First-principles data

Within r2SCAN+rVV10, RbZrCl5 [C2/c] is found to have a Rb 4p orbital occupancy per atom of 6.0, a Rb 4p-band center vs. VBM (occupied states) of -8.56 eV, a Zr 4d orbital occupancy per atom of 2.4, a Cl 3p orbital occupancy per atom of 5.4 and a Cl 3p-band center vs. VBM (occupied states) of -1.48 eV. Within r2SCAN meta-GGA, Ta2Pd3S8 [Pbam] is found to have a zz component of the Ta electric-field-gradient tensor in its principal axis system of -18.4 ×10²¹ V/m², an asymmetry parameter of the electric field gradient at Ta of 0.37, a magnitude of the Ta quadrupole coupling constant of 1410 MHz and a highest NQR transition frequency for Ta of 298 MHz. Within r2SCAN meta-GGA, Ga$_5$Pd$_2$MgCa$_2$ [P4/mbm, tetragonal] is found to have an unscreened Drude plasma frequency ħω_p of 4.53 eV, a minimum unscreened plasma energy over polarizations of 4.19 eV, an energy of the lowest-lying plasmon of 13.65 eV, a plasmonic figure of merit −ε′/ε″ at 633 nm of 0.54, a solar absorptance of an opaque sample of 31 % and a visible transmittance T$_{vis}$ at a film thickness of 10 nm of 23 %. Within r2SCAN+U+rVV10, CoLiCl$_3$ [P2$_1$/m, monoclinic] is found to have an average Bader volume of Li of 3.8 Å³, an average Bader volume of Co of 12.7 Å³ and an average Bader volume of Cl of 31.5 Å³. Within r2SCAN meta-GGA, Y3Ga3Al [C2/m] is found to have an Al 3p orbital occupancy per atom of 2.1 and a band center ε_3p − E$_F$ of occupied Al states of -3.27 eV. Ir$_2$NiBa [R$\bar{3}$m, rhombohedral] was studied in HSE06 hybrid DFT, where its calculated band-gap energy equals 0.00 eV. Within r2SCAN+U, Mn$_2$BiSrO$_6$ [Cm, monoclinic] is found to have a Bi 6s orbital occupancy per atom of 1.8, a band center ε_6s − E$_F$ of occupied Bi states of -9.29 eV, a Bi 6p orbital occupancy per atom of 1.3, a band center ε_6p − E$_F$ of occupied Bi states of -4.31 eV, a Mn 3d orbital occupancy per atom of 4.9 and a band center ε_3d − E$_F$ of occupied Mn states of -4.40 eV. Within r2SCAN meta-GGA, Al$_2$Sc [P6$_3$/mmc, hexagonal] is found to have an average Bader charge of Sc of 1.36 e and an average Bader charge of Al of -0.68 e.